DFT results

compound & case & functional & remark & C_Q (e²qQ/h) of ¹¹⁵In [MHz] \\
\hline
In2O3 in the amorphous phase & In atom (bonded to 6 O at 2.15 to 2.49 Å), pristine, quenched model 6 & HSE06 on r²SCAN geometries & such values missed their lab check, which had only other elements; a learned potential made the glass & 176 \\